First-principles data

Formula; Space group; Case; Theory; Remark; Result
RbAsF6(11-20) slab; R-3, no. 148; film thickness 11.4 Å; PBEsol; -; ionization energy 9.39 eV
Lu3Sc2N5; R-3m, no. 166; -; rev-vdW-DF2; -; formation enthalpy -2.11 eV/atom
TaMoN2; P3m1, no. 156; neutral hydrogen interstitial (H_i), supercell of 32 atoms; vdW-DF-C09; -; electronic density of states near the Fermi level (within about 0.4 eV) 0.308 states/eV per atom
3R-WS2; -; freestanding sheet, 2L; PBE+D3(BJ); -; orientationally averaged effective hole mass (harmonic average) 0.884 m0
In3PAs2; Imm2, no. 44; -; r2SCAN; -; average electron effective mass 0.04 m0
MnFe2CoNi2(0 0 1) slab; P2/m, no. 10; film thickness 6.1 Å; LDA; -; "electronic density of states near the Fermi level (within about 0.2 eV) 0.982 states/eV per atom; maximum site-projected spin moment 3.032 μB"
Cd2HgSeTe2; P3m1, no. 156; bismuth substituting for selenium (Bi_Se), 1 of 4 replaced; PBEsol; doubtful; "total spin magnetic moment of the cell 0.329 μB; maximum site-projected spin moment 0.063 μB"
CdHgSTe; R3m; -; MACE-MPA-0 (machine-learned potential); without LO-TO splitting; highest Γ-point phonon frequency 222 cm^-1
TaSSe; R3m; sheet, 3 layers; LDA; doubtful; work function Φ 6.06 eV
NiCuAl2(1 1 0) slab; P4/mmm, no. 123; film thickness 6.2 Å; LDA; -; work function Φ 4.81 eV
CoCu; P6_3/mmc, no. 194; -; MEAM (force field); -; compression modulus 197 GPa
YInAl10N12; P-1, no. 2; -; PBE; -; calculated band gap 3.54 eV